Computed values

1. VFe4Ga3 (No. 139), neutral Ga vacancy defect (Va_Ga) (site 2 of 2), 32-atom supercell: PBEsol+DMFT largest paramagnetic-state d-shell local moment at long times 0.912 μ_B, largest instantaneous d-shell magnetic moment 1.949 μ_B
2. tetragonal FeSi2, (101) surface, 4.8 Å thin film: PBEsol+DMFT largest paramagnetic-state d-shell local moment at long times 0.246 μ_B, largest instantaneous d-shell magnetic moment 1.662 μ_B, quasiparticle mass renormalisation 1.342
3. CuMnSnSe4 (No. 74): PBEsol+DMFT largest paramagnetic-state d-shell local moment at long times 4.026 μ_B, largest instantaneous d-shell magnetic moment 4.136 μ_B
4. Ba2RuH6 (Fm-3m), neutral O interstitial, 36-atom cell: PBEsol+DMFT largest paramagnetic-state d-shell local moment at long times 0.040 μ_B, largest instantaneous d-shell magnetic moment 1.180 μ_B
5. wolframite-type ScNbO4, Si substituting for O (Si_O) (next to 2 Nb and 1 Sc), dopant: Si, 12.5%: PBEsol+DMFT largest paramagnetic-state d-shell local moment at long times 0.000 μ_B, largest instantaneous d-shell magnetic moment 1.462 μ_B
6. Mn2Fe3Co2 (No. 12), (110) surface, 7.6 Å thin film: PBEsol+DMFT largest paramagnetic-state d-shell local moment at long times 3.755 μ_B, largest instantaneous d-shell magnetic moment 3.864 μ_B
7. Sr2TiRuO6 (Fm-3m): PBEsol+DMFT largest paramagnetic-state d-shell local moment at long times 1.541 μ_B, largest instantaneous d-shell magnetic moment 1.983 μ_B
8. Rh2MoO6 (No. 136), neutral native O interstitial (O_i), 36-atom supercell: PBEsol+DMFT largest paramagnetic-state d-shell local moment at long times 0.054 μ_B, largest instantaneous d-shell magnetic moment 1.527 μ_B
9. Zr3RuFe2 (No. 123), (101) surface, 6.0 Å thin film: PBEsol+DMFT largest paramagnetic-state d-shell local moment at long times 1.130 μ_B, largest instantaneous d-shell magnetic moment 2.015 μ_B, quasiparticle mass renormalisation 1.736
10. Ti2Co7 (No. 69), (001) surface, 11.6 Å thin film: PBEsol+DMFT largest paramagnetic-state d-shell local moment at long times 0.777 μ_B, largest instantaneous d-shell magnetic moment 1.636 μ_B, quasiparticle mass renormalisation 1.927
11. NbS2 (No. 8): PBEsol+DMFT largest paramagnetic-state d-shell local moment at long times 0.259 μ_B, largest instantaneous d-shell magnetic moment 1.690 μ_B, quasiparticle mass renormalisation 1.186
12. Fe4Ge (I4/m), (110) surface, 4.4 Å film: PBEsol+DMFT largest paramagnetic-state d-shell local moment at long times 2.380 μ_B, largest instantaneous d-shell magnetic moment 2.645 μ_B